Computed values

We ran r2SCAN on barium copper rhenium oxide (Ba2CuReO6) (I4mm) and found that its formation energy from the elements is -2.25 eV per atom.

When cubic rhenium trioxide (Pm-3m) is calculated with r2SCAN, the formation energy from the elements is -1.76 eV per atom. In the lab, it shows a formation enthalpy of -611.3 kJ/mol (298 K).

We ran PBE on tantalum tungsten sulfide (TaWS) (P4/nmm) and found that its formation energy from the elements is -0.42 eV per atom.

When lithium tetrafluoroaluminate (Pnc2) is calculated with r2SCAN, the formation energy from the elements is -3.63 eV per atom.

When Bi2HgSe4 (Cmc21) is calculated with r2SCAN+rVV10, the formation energy from the elements is -0.39 eV per atom.

When CaIn2S4 (P-3m1) is calculated with HSE06, the formation energy from the elements is -1.13 eV per atom.

We ran r2SCAN+U+rVV10 on H2MnNiO4 (Pm) and found that its formation energy from the elements is -1.41 eV per atom.

When zirconium iridium aluminum boride (Zr2Ir5AlB2) (P4/mbm) is calculated with r2SCAN, the formation energy from the elements is -0.90 eV per atom.

We ran PBE on the Ni-Ga compound Ni9Ga (P-1) and found that its formation energy from the elements is -0.10 eV per atom.

We ran PBE on Cs2Au3Se2Cl (R-3m) and found that its formation energy from the elements is -0.82 eV per atom.

We ran PBE on KNaCdTe2 (P-1) and found that its formation energy from the elements is -0.80 eV per atom.

We ran r2SCAN on spinel cobalt rhodite and found that its formation energy from the elements is -1.01 eV per atom.

We ran r2SCAN+rVV10 on AsCl7 (R3m) and found that its formation energy from the elements is -0.45 eV per atom.

When CsMg2Mn2As3 (P4mm) is calculated with r2SCAN, the formation energy from the elements is -0.69 eV per atom.

When LuAgAl (Pnma) is calculated with r2SCAN, the formation energy from the elements is -0.40 eV per atom.

We ran r2SCAN+rVV10 on thallium cadmium triiodide (Cmcm) and found that its formation energy from the elements is -0.71 eV per atom.